Formula  Space group  System  Functional  Remark  Result
La4STe3  R-3m  -  DFT (r2SCAN)  -  a 4.442 angstrom; unit cell dimension c 44.84 angstrom
As4Hf3Ti(11-20) surface  P3m1  3.7 Å slab  SOGGA  -  electronic DOS in a window of about ±0.2 eV centered on the Fermi energy 0.585 states/eV per atom
AlFe3Si2(110) surface  P4/mmm  3.9 Å slab  HSE12s  doubtful: it includes the strain energy of another functional's geometry  surface energy -0.20 J/m2
GeMgPdPt(110) surface  F-43m  6.6 Å slab  MS-B86bl  doubtful: it includes the strain energy of another functional's geometry  surface energy 0.87 J/m2